DFT results

GdCuAl4Ge2 (space group R-3m) by r2SCAN -> density of states within about 0.2 eV of the Fermi energy 0.161 states/eV per atom, spin polarization ratio near the Fermi energy 6.55 %, maximum site-projected spin moment 7.111 μB